Computed values

According to WC, Fe2Pd (space group I4/mmm) has a density of states within about 0.2 eV of the Fermi level of 0.811 states/eV per atom, a mean Fermi velocity of 3.498 10⁵ m/s, a spin polarisation near the Fermi level of -58.75 % and a largest spin moment on one atom of 2.704 μB.